r2SCAN predicts that the (100) surface of Nb6MoRu (space group I4/mmm) (11.3 Å film) has a calculated bandgap energy of 0.00 eV.
r2SCAN predicts that the V_Al⁰ defect (next to 1 N) in Al5NP4 (space group #82) (30-atom cell, μ_i = μ_i(pure element)) has a formation energy of 5.22 eV.
r2SCAN predicts that MoIr4Rh2Ga (space group P4/mmm) has a cell volume per atom of 14.1 Å^3/atom.
PET-OMat-S (machine-learned potential) predicts that Hf3Zr3CoIn2 (space group #189) has an incompressibility of 99 GPa.
HSE06 predicts that Zn5S2SeTe2 (space group #119) has a calculated bandgap energy of 1.93 eV.
MS1 predicts that the Al_Nb⁰ defect (site 3 of 3) in Nb3CrAl2C2 (space group #156) (32-atom cell, μ_i = μ_i(pure element)) (remark: doubtful: it includes the strain energy of another functional's geometry) has a formation energy of 1.52 eV.
rev-vdW-DF2 gives a sheet of Mo4Se7S (space group R3m) (1 layer) (remark: doubtful) a CBM depth below vacuum of 4.09 eV.
PBEsol gives Ti2PtPdIn2 (space group P-6m2) a mean density of states in a window of roughly ±0.4 eV centred on E_F of 0.735 states/eV per atom.
r2SCAN gives the V_Sb⁰ defect in FrMnSb (space group #129) (supercell of 24 atoms) a calculated E_LUMO − E_HOMO of 0.000 eV.
HSE06 predicts that a (100)-oriented surface of BaBiS2F (space group #129) (thickness t = 6.3 Å) has an E_surf of 0.63 J m-2.
HSE06 gives the Ag_Hg defect (next to 4 S) in HgZn3S3Se (space group #156) (Ag doping level: 12.5%) (remark: doubtful) a calculated width of the largest electronic gap close to E_F of 1.240 eV, a total magnetization of the cell of 0.000 Bohr magnetons and a max. atomic spin moment m_s of 0.000 Bohr magnetons.
BEEF-vdW predicts that the Nb_Mo defect in alpha-MoB2 (Nb doping level: 25%) has a mean density of states in a window of roughly ±0.4 eV centred on E_F of 0.459 states/eV per atom.
vdW-DF2 predicts that the Pb_Ag defect (site 3 of 4) in CaMgAg6 (space group #25) (1 out of 24) (remark: doubtful: the cells may differ in a second way, such as a distortion that only some of them made, so their differences needn't come from the stated change) has a mean density of states in a window of roughly ±0.4 eV centred on E_F of 0.359 states/eV per atom.
PBEsol predicts that a neutral Pd vacancy (next to 8 Pd, 2 W and 2 Zn) in WPd6Zn (space group P4/mmm) (32-atom cell, from the pure elements) has a formation energy of 2.10 eV.
r2SCAN+rVV10 gives the V_S⁰ defect (3-fold site) in Tl2ZrS3 (space group #11) (supercell of 24 atoms) an average outward relaxation of the first-neighbor shell around the defect of 0.159 angstrom and a largest atomic shift in the host crystal of 0.300 angstrom.
GAM gives a (11-20)-oriented surface of Au2Zn3 (space group #164) (thickness t = 8.6 Å) (remark: doubtful) a mean density of states in a window of roughly ±0.2 eV centred on E_F of 0.312 states/eV per atom.